Calculated properties

B<sub>3</sub>CaN<sub>6</sub>Sr<sub>4</sub> (space group No. 229) by r2SCAN → reflectance (450 nm) 11 %, reflectance (550 nm) 9 %, reflectance (633 nm) 5 %, reflectance (650 nm) 5 %
K<sub>3</sub>SSbSe<sub>3</sub> (space group No. 161) by r2SCAN+rVV10 → energy of formation -1.04 eV/atom